DFT results

SrIr4Bi12 (space group Im-3) by r2SCAN+rVV10 -> interband ε2 (0.5 eV) 39, interband ε2 (0.75 eV) 17, interband ε2 (1 eV) 23, interband ε2 (1.25 eV) 28, interband ε2 (1.5 eV) 37, interband ε2 (2 eV) 33
CaAu8Al2 (space group C2/m) by r²SCAN -> interband ε2 (0.5 eV) 60, interband ε2 (0.75 eV) 65, interband ε2 (1 eV) 54, interband ε2 (1.25 eV) 36, interband ε2 (1.5 eV) 28, interband ε2 (2 eV) 19
Sr2Pd12Cu5 (space group R-3m) by r²SCAN -> interband ε2 (3 eV) 13, interband ε2 (5 eV) 5.0
CaLa4Al5 (space group P4/mmm) by r²SCAN -> interband ε2 (0.5 eV) 22, interband ε2 (0.75 eV) 24, interband ε2 (1 eV) 34, interband ε2 (1.25 eV) 40, interband ε2 (1.5 eV) 35, interband ε2 (2 eV) 25
Ta2V3Ge (space group R-3m) by r²SCAN -> interband ε2 (0.5 eV) 131, interband ε2 (0.75 eV) 61, interband ε2 (1 eV) 33, interband ε2 (1.25 eV) 32, interband ε2 (1.5 eV) 28, interband ε2 (2 eV) 29
Sr2AuAl3 (space group Fmmm) by r²SCAN -> interband ε2 (3 eV) 9.3, interband ε2 (5 eV) 4.8
YB2C (space group P42/mbc) by r²SCAN -> interband ε2 (3 eV) 5.3, interband ε2 (5 eV) 7.2
TaS2 (space group C2/m) by r2SCAN+rVV10 -> interband ε2 (3 eV) 3.2, interband ε2 (5 eV) 7.0
Sn4BiSb (space group Pmmm) by r2SCAN+rVV10 -> interband ε2 (3 eV) 6.6, interband ε2 (5 eV) 3.8
Ti2Ni (space group I4/mcm) by r²SCAN -> interband ε2 (3 eV) 16, interband ε2 (5 eV) 7.1
V4Ru5In (space group P4/mmm) by r²SCAN -> interband ε2 (3 eV) 30, interband ε2 (5 eV) 11
Y4RhAu3 (space group P4/mmm) by r²SCAN -> interband ε2 (0.5 eV) 63, interband ε2 (0.75 eV) 38, interband ε2 (1 eV) 22, interband ε2 (1.25 eV) 11, interband ε2 (1.5 eV) 6.8, interband ε2 (2 eV) 5.8
Zr3NbIn2 (space group Cmmm) by r²SCAN -> interband ε2 (3 eV) 18, interband ε2 (5 eV) 10
WRu5Si4 (space group P4/mmm) by r²SCAN -> interband ε2 (0.5 eV) 23, interband ε2 (0.75 eV) 14, interband ε2 (1 eV) 22, interband ε2 (1.25 eV) 12, interband ε2 (1.5 eV) 11, interband ε2 (2 eV) 17
MgAuIn (space group P-62m) by r²SCAN -> interband ε2 (0.5 eV) 129, interband ε2 (0.75 eV) 81, interband ε2 (1 eV) 50, interband ε2 (1.25 eV) 42, interband ε2 (1.5 eV) 29, interband ε2 (2 eV) 16
Ba4SrSn3O12 (space group Im-3m) by r²SCAN -> interband ε2 (3 eV) 0.14, interband ε2 (5 eV) 0.71